Computed values

formula  space group  method  hole mass (harmonic mean over directions) [m_e]
Ge<sub>3</sub>PbS<sub>2</sub>Se<sub>4</sub>Sn<sub>2</sub>  Amm2, orthorhombic  HLE17  0.212